Calculated properties

r2SCAN predicts that Rb$_2$TiTeO$_6$ (space group R3) (temp. 300 K) has a percentage ratio of third-order to harmonic forces under classical thermal sampling of 14, a four-phonon share of heat-carrying phonon scattering in per cent of 8 and a percentage of κ$_{lat}$ carried by phonon coherences of 7.
r2SCAN gives La$_2$OS$_2$ (space group Cmc2$_1$) (temp. 600 K) a percentage ratio of third-order to harmonic forces under classical thermal sampling of 21, a four-phonon share of heat-carrying phonon scattering in per cent of 14 and a percentage of κ$_{lat}$ carried by phonon coherences of 23.
r2SCAN+rVV10 predicts that the copper magnesium tin telluride Cu$_2$MgSnTe$_4$ (space group I$\bar{4}$) (temp. 300 K) has a percentage ratio of third-order to harmonic forces under classical thermal sampling of 22, a four-phonon share of heat-carrying phonon scattering in per cent of 19 and a percentage of κ$_{lat}$ carried by phonon coherences of 1.
r2SCAN predicts that AgMgP$_2$O$_7$ (space group C2) (temp. 600 K) has a percentage ratio of third-order to harmonic forces under classical thermal sampling of 19, a four-phonon share of heat-carrying phonon scattering in per cent of 26 and a percentage of κ$_{lat}$ carried by phonon coherences of 32.
r2SCAN predicts that SrGaAsO (space group P6$_3$mc) (temp. 600 K) has a percentage ratio of third-order to harmonic forces under classical thermal sampling of 27, a four-phonon share of heat-carrying phonon scattering in per cent of 16 and a percentage of κ$_{lat}$ carried by phonon coherences of 2.
r2SCAN predicts that the magnesium ruthenium hydride Mg$_2$RuH$_4$ (space group Cmcm) (temp. 300 K) has a percentage ratio of third-order to harmonic forces under classical thermal sampling of 18, a four-phonon share of heat-carrying phonon scattering in per cent of 11 and a percentage of κ$_{lat}$ carried by phonon coherences of 4.
r2SCAN+U gives CuCr(PO$_4$)$_2$ (space group P2$_1$/m) (temp. 600 K) a percentage ratio of third-order to harmonic forces under classical thermal sampling of 19, a four-phonon share of heat-carrying phonon scattering in per cent of 12 and a percentage of κ$_{lat}$ carried by phonon coherences of 12.
r2SCAN gives the lanthanum yttrium oxide La$_5$Y$_3$O$_{12}$ (space group I2$_1$2$_1$2$_1$) (temp. 600 K) a percentage ratio of third-order to harmonic forces under classical thermal sampling of 21, a four-phonon share of heat-carrying phonon scattering in per cent of 5 and a percentage of κ$_{lat}$ carried by phonon coherences of 24.
r2SCAN+U gives orthorhombic HoMnO$_3$ (temp. 300 K) a percentage ratio of third-order to harmonic forces under classical thermal sampling of 15, a four-phonon share of heat-carrying phonon scattering in per cent of 8 and a percentage of κ$_{lat}$ carried by phonon coherences of 8.
r2SCAN gives CuZn$_2$(AsO$_4$)$_2$ (space group P$\bar{1}$) (temp. 600 K) a percentage ratio of third-order to harmonic forces under classical thermal sampling of 23, a four-phonon share of heat-carrying phonon scattering in per cent of 15 and a percentage of κ$_{lat}$ carried by phonon coherences of 16.
r2SCAN+rVV10 gives GeSb4S7 (space group P21/m) (at 300 K) a percentage ratio of third-order to harmonic forces under classical thermal sampling of 17, a four-phonon share of heat-carrying phonon scattering in per cent of 13 and a percentage of κ$_{lat}$ carried by phonon coherences of 20.
r2SCAN+rVV10 predicts that ordered Mg$_{0.4}$Cd$_{0.6}$Se (space group I$\bar{4}$m2) (temp. 300 K) has a percentage ratio of third-order to harmonic forces under classical thermal sampling of 23, a four-phonon share of heat-carrying phonon scattering in per cent of 25 and a percentage of κ$_{lat}$ carried by phonon coherences of 2.